bare Ir(111) slab, surface Ir atom (bonded to 9 Ir, and to O of the adsorbate; level with the adsorbate-free surface's top heavy atom; one of 3 alike) beside intact adsorbed Ir(acac)3, coverage 0.63 per nm² by r2SCAN on r2SCAN+rVV10 geometries -> Bader charge of Ir (ground state) 0.20 e, Bader charge of Ir (with the core hole, counting its charge) 0.02 e, range of the initial-state Ir 4f7/2 shifts over the like atoms (highest less lowest) 0.17 eV